crystal	space group	case	functional	result
Ag2AuSbTe4	P2/m, no. 10	Sb-121 Mossbauer data	r2SCAN+rVV10	Sb isomer shift relative to InSb -5.31 mm/s; nuclear quadrupole coupling constant of antimony -0.61 mm/s; Vzz at the Sb nucleus 1.40 ×10²¹ V/m²; antimony electric field gradient (EFG) asymmetry parameter 0.39
RbNa2SbS4	I-42m, no. 121	Sb-121 Mossbauer data	r2SCAN+rVV10	Sb isomer shift relative to InSb 2.87 mm/s; nuclear quadrupole coupling constant of antimony -0.40 mm/s; Vzz at the Sb nucleus 0.90 ×10²¹ V/m²; antimony electric field gradient (EFG) asymmetry parameter 0.00
half-Heusler TaRuSb	-	Sb-121 Mossbauer data	DFT-r2SCAN	Sb isomer shift relative to InSb 3.09 mm/s; nuclear quadrupole coupling constant of antimony 0.00 mm/s
Rh4Sb	I4/m, no. 87	Sb-121 Mossbauer data	DFT-r2SCAN	Sb isomer shift relative to InSb 3.32 mm/s; nuclear quadrupole coupling constant of antimony -2.21 mm/s; Vzz at the Sb nucleus 5.03 ×10²¹ V/m²; antimony electric field gradient (EFG) asymmetry parameter 0.00
Pd8SbAs2	C2/m	121Sb Mössbauer spectrum	DFT-r2SCAN	Sb isomer shift relative to InSb 1.44 mm/s; nuclear quadrupole coupling constant of antimony -5.79 mm/s; Vzz at the Sb nucleus 13.2 ×10²¹ V/m²; antimony electric field gradient (EFG) asymmetry parameter 0.12
GaSbO4	Cmmm	121Sb Mössbauer spectrum	DFT-r2SCAN	Sb isomer shift relative to InSb 8.26 mm/s; nuclear quadrupole coupling constant of antimony -4.31 mm/s; Vzz at the Sb nucleus 9.83 ×10²¹ V/m²; antimony electric field gradient (EFG) asymmetry parameter 0.90
AcPdSb	P63/mmc	121Sb Mössbauer spectrum	r2SCAN+rVV10	Sb isomer shift relative to InSb 1.95 mm/s; nuclear quadrupole coupling constant of antimony 4.38 mm/s; Vzz at the Sb nucleus -10.0 ×10²¹ V/m²; antimony electric field gradient (EFG) asymmetry parameter 0.00
LiIrSb	P4/nmm	121Sb Mössbauer spectrum	DFT-r2SCAN	Sb isomer shift relative to InSb 0.93 mm/s; nuclear quadrupole coupling constant of antimony 5.72 mm/s; Vzz at the Sb nucleus -13.0 ×10²¹ V/m²; antimony electric field gradient (EFG) asymmetry parameter 0.00